Calculated properties

Compound	Symmetry	Case	Method	Remark	Result
intermetallic CuAl2	I4/mcm	random distribution of Sn on the Al sublattice, c = 11.9/100 per lattice site, or 18% relative to Al sites only	r2SCAN on PBEsol geometries	-	rough share of the projected density of states at the Fermi level (on Cu) 46 %; rough share of the projected density of states at the Fermi level (on Al) 32 %; rough share of the projected density of states at the Fermi level (on Sn) 22 %
Ir	Fm-3m	randomly placed S atoms on Ir sites, 12.0 per 100 lattice sites	r2SCAN on PBEsol geometries	many defects may have changed form on relaxing; not fully relaxed	rough share of the projected density of states at the Fermi level (on Ir) 98 %; rough share of the projected density of states at the Fermi level (on S) 2 %